a substrate-free film comprising 5 (111) cation planes of the cubic ZrO₂ crystal (P4̄3m) (at -3% biaxial strain, bare, held to its symmetry) was studied in r2SCAN+rVV10 (remark: not checked against measurements; keeps its phase only while its symmetry is held), where its surface energy (mean of both faces, relative to the equally strained crystal) equals 1.1 J/m², its energy relative to the bulk monoclinic (P21/c) phase without strain equals 441.8 meV per cation, its energy above the lowest structure found for this film equals 5 meV per cation and its vacuum level at the polarization's positive face minus that at its negative face equals -0.49 eV. a free-standing (101) film of 8 cation layers cut from non-polar orthorhombic (Pbcn) HfO2 (indexed on a 4.9 × 5.7 × 5.2 Å cell, with 3 H2O taken up on each face per 41 Å² cell) was studied in PBEsol on r2SCAN+rVV10 geometries (remark: the same calculation in r2SCAN+rVV10 missed its lab check), where its surface energy (mean of both faces, relative to the crystal and free H2O at 0 K) equals -0.2 J/m² and its energy change from the bare film (per H2O taken up, negative if favorable) equals -1.475 eV. a free-standing (111) film of 5 cation layers cut from monoclinic (P21/c) Hf0.5Zr0.5O2 (Hf and Zr in alternate planes, with 1 NH3 taken up on each face per 49 Å² cell) was studied in LDA on r2SCAN+rVV10 geometries (remark: not checked against measurements), where its surface energy (mean of both faces, relative to the crystal and free NH3 at 0 K) equals 1.0 J/m², its energy relative to the bulk monoclinic (P21/c) phase and free NH3 at 0 K equals 299.7 meV per cation and its energy change from the bare film (per NH3 taken up, negative if favorable) equals -1.829 eV.